Computed values

At the HSEsol level, the (110) surface of GeSe2 in I-42d (12.9 Å film) shows a calculated band-gap energy of 2.33 eV. Experimentally, bulk GeSe2 (amorphous) has an optical gap of 2.24 eV (298 K, approximate).